Computed values

We ran r2SCAN (CP2K, relaxed) on potassium in the +1 charge state moving along the Si(III)-O-Si(IV) bridge (no. 8, bridging angle 133°) at the interface between (111)-oriented silicon and SiO2 (model A, strained by -2.4%) and found that its form. energy (ref. atom in c-Si and same-charge host) is -5.10 eV and its migration barrier is 0.0716 eV.

We ran r2SCAN (VASP, unrelaxed) on S for Si in the film (site 1, with 2 Ti and 4 Si as neighbours) at a contact of amorphous Ti0.50Si0.50 on Si, wide sample 2 and found that its energy change on segregation from the bulk is -1.45 eV and its ΔΦ_Bn is -0.0107 eV.

When boron replacing silicon at site 2 (surrounded by 3 Co and 4 Si) in atomic plane 1 of sample 1 of an amorphous Co0.50Si0.50 contact on silicon is calculated with a tunnelling model on r2SCAN (our DFT code, unrelaxed), the decimal logarithm of the specific contact resistivity in ohm cm² is -9.18.

When oxygen on Nb(110), after 2 L of O2 at 600 K is calculated with kinetic Monte Carlo on PET-MAD (a learned potential), the O* coverage is 0.43 ML.

When Sb migrating via a 119° Si⁴⁺-O-Si⁴⁺ linkage (across linkage 1) in model A of the amorphous SiO2 network is calculated with HSE06 (VASP, on relaxed structures), the hop reaction energy (E_FS − E_IS) is -0.313 eV and the migration barrier is 0.274 eV.

We ran r²SCAN on a Σ5(210) boundary in Cu with C segregated interstitially at both position 1 and position 2 and found that its ΔE_seg per defect is -1.34 eV, its GB energy is -1.99 J m⁻² and its grain-boundary free volume is 1.19 Å.

We ran OrbMol (a learned potential, on PBE0 structures) on the insertion of C(OH)(CH3) into the H3Si–SiH3 bond and found that its barrier to insertion is -6.45 kJ mol⁻¹, its Δ_rE is -239.05 kJ mol⁻¹ and its singlet-triplet energy gap ΔE_ST of the attacker is 135.38 kJ mol⁻¹.

When phosphorus replacing silicon at site 1 (surrounded by 2 Pt and 2 Si) in atomic plane 1 of sample 2 of an amorphous Pt0.50Si0.50 contact on silicon is calculated with HSE06+SOC, the energy change on segregation from the bulk is -0.973 eV and the ΔΦ_Bn is -0.136 eV.

We ran a tunnelling model on r2SCAN (VASP, relaxed) on substitutional Al on Si site 10 (5 Pt neighbors) in the amorphous Pt0.50Si0.50 contact film on Si (sample 3) and found that its decimal logarithm of the specific contact resistivity in ohm cm² is -9.25.

When C substituting for Si on the film side of the interface between Si and amorphous Ti0.50Si0.50 (sample 17, site 11, coordinated by 7 Ti and 2 Si) is calculated with r2SCAN (VASP, relaxed), the energy change on segregation from the bulk is -1.28 eV, the ΔΦ_Bn is -0.0325 eV and the change in volume relative to the undoped structure is -10.2 Å3.

We ran PET-MAD (a learned potential) on oxygen on a monolayer of Co on Pd(111) and found that its E_ads(O) at 1/4 ML is -5.05 eV, its adsorption energy E_ads of the O added between 1/4 and 1/2 ML is -4.58 eV, its incremental adsorption energy of O from 1/2 to 1 ML coverage is -4.18 eV and its perpendicular O vibrational frequency at 1/4 ML is 390 cm-1.

We ran PET-MAD (a learned potential) on oxygen on the (0001) face of technetium subjected to +2% strain and found that its E_ads(O) at 1/4 ML is -4.87 eV, its adsorption energy E_ads of the O added between 1/4 and 1/2 ML is -4.48 eV, its incremental adsorption energy of O from 1/2 to 1 ML coverage is -4.05 eV and its perpendicular O vibrational frequency at 1/4 ML is 514 cm-1.